Br incorporated on the O sublattice in cubic In2O3 (total magnetic moment 1 μB for q = +2 and 0 μB for q = +1) was studied in r2SCAN (remark: one charge would lose its carrier to a band; the host also self-traps holes; from an extrapolated curve; such barriers missed their lab check, and real ones can be far lower), where its classical hole trapping barrier from configuration-coordinate potential energy curves, defect charge +1 before capture equals 0.33 eV and its ΔEb for h⁺ capture (Marcus), initial charge state +1 equals 0.34 eV.
The O vacancy neighboring W incorporated on the Hf sublattice in monoclinic HfO2 (O site surrounded by 3 Hf atoms averaging 2.08 Å away, m_tot(q = +3) = 1 μB, m_tot(q = +2) = 2 μB) was studied in r2SCAN (remark: the spin is unsure; the pair isn't bound at some charges; such barriers missed their lab check, and real ones can be far lower), where its classical thermal barrier for electron capture from the 1D configuration-coordinate model, starting charge state +3 equals 0.62 eV and its Marcus barrier for conduction-band electron capture by the +3 charge state equals 0.51 eV.
Within r2SCAN, substitutional N neighboring substitutional Ge in Si (total magnetic moment 1 μB for q = 0 and 0 μB for q = -1) (remark: from an extrapolated curve; such barriers missed their lab check, and real ones can be far lower) is found to have a classical hole trapping barrier from configuration-coordinate potential energy curves, defect charge -1 before capture of 0.12 eV.
Within HSE06, Re incorporated on the In sublattice in InP (total magnetic moment 1 μB for q = +1 and 0 μB for q = 0) (remark: from an extrapolated curve; such barriers missed their lab check, and real ones can be far lower) is found to have a classical hole trapping barrier from configuration-coordinate potential energy curves, defect charge 0 before capture of 0.59 eV.
Co incorporated on the Ti sublattice in rutile TiO2 (space group P42/mnm) (total magnetic moment 4 μB for q = -1 and 3 μB for q = -2) was studied in HSE06 (remark: the spin is unsure; depends on the cell's size; the host also self-traps holes; such barriers missed their lab check, and real ones can be far lower), where its classical hole trapping barrier from configuration-coordinate potential energy curves, defect charge -2 before capture equals 0.08 eV and its ΔEb for h⁺ capture (Marcus), initial charge state -2 equals 0.08 eV.
Within HSE06, Ga on Hf's site next to a vacancy of O in HfZrO4 (space group Pc) (on the O site with 2 Hf + 1 Zr neighbours at a mean 2.11 Å, net spin 0 μB at charge +1 and 1 μB at charge 0, in a metastable form at charge +1) (remark: one charge is never the lowest (negative U); the host also self-traps holes; such barriers missed their lab check, and real ones can be far lower) is found to have a classical hole trapping barrier from configuration-coordinate potential energy curves, defect charge 0 before capture of 1.35 eV and a ΔEb for h⁺ capture (Marcus), initial charge state 0 of 1.50 eV.
Ta at an interstitial site in GaN (total magnetic moment 0 μB for q = +3 and 1 μB for q = +2) was studied in r2SCAN (remark: the same atoms are lower as another defect; from an extrapolated curve; such barriers missed their lab check, and real ones can be far lower), where its classical thermal barrier for electron capture from the 1D configuration-coordinate model, starting charge state +3 equals 0.00 eV, its Marcus barrier for conduction-band electron capture by the +3 charge state equals 0.00 eV and its ΔEb for h⁺ capture (Marcus), initial charge state +2 equals 0.54 eV.
Within DD-r2SCAN, the Ga vacancy neighboring Al incorporated on the Ga sublattice in InGaZnO4 (space group P2/m) (ordered-cation model, N↑ − N↓ equivalent to 1 μB at q = -2 and 0 μB at q = -3, q = -3 not in its lowest-energy configuration but a metastable one) (remark: the carrier changes its orbital on the way; such barriers missed their lab check, and real ones can be far lower) is found to have a classical thermal barrier for electron capture from the 1D configuration-coordinate model, starting charge state -2 of 0.01 eV, a Marcus barrier for conduction-band electron capture by the -2 charge state of 0.02 eV and a ΔEb for h⁺ capture (Marcus), initial charge state -3 of 0.22 eV.